transition-state theory on rev-vdW-DF2 on r2SCAN+rVV10 geometries run on one molecule of NH3 on a freestanding graphene monolayer missing one six-membered ring, with one hydrogen atom on each of the 6 pore-edge atoms (remark: not checked against measurements; rough, by a factor of ten or more; no tunnelling) finished: log10 of the crossing frequency in s⁻¹ through a single pore from the gas at 1 bar, 25 °C = -26.8, log10 of the crossing frequency in s⁻¹ through a single pore from the gas at 1 bar, 400 °C = -9.3
transition-state theory on RPBE-D3(0) on r2SCAN+rVV10 geometries run on single NO molecule on freestanding monolayer h-BN with a pore formed by removing one N atom and its three neighbors and replacing the 6 edge atoms with O (remark: not checked against measurements; a lower site may be missing; rough, by a factor of ten or more; no tunnelling) finished: log10 of the crossing frequency in s⁻¹ through a single pore from the gas at 1 bar, 25 °C = -9.8, log10 of the crossing frequency in s⁻¹ through a single pore from the gas at 1 bar, 400 °C = -1.7